Computed values

| crystal | system | functional | remark | outward kinetic energy left to the OH once it has escaped (estimated after a recoil of 6.595 eV) [eV] |
|---|---|---|---|---|
| hydroxylated monoclinic ZrO2(-111), with 4.5 bridging OH per nm² | recoil ejection of OH from the surface, OH launched as a whole along the outward normal, its O having 2 bonds to surface Zr and lying 0.39 Å below the outermost atom, 1.33 nm² surface cell, T = 0 K | r2SCAN molecular dynamics | not checked against measurements; the fragment may still share charge with the slab where its flight was stopped | 0.17 |